Calculated properties

compound & system & functional & remark & surface excess energy per unit area relative to the parent crystal, averaged over both sides [J/m^2] & ΔE_tot w.r.t. the bulk P21/c phase [meV per cation] & absolute value of the vacuum-level discontinuity across the film [eV] \\
\hline
a free-standing (100) film of 4 cation layers cut from polar orthorhombic (Pca21) HfO2 & polar axis c, in-plane lattice relaxed, with areas as cut, bare & PBEsol on r²SCAN+rVV10 geometries & not checked against measurements; the film left that phase as it relaxed, and what it became depends on the search & 1.081 & 486.2 & 0.00 \\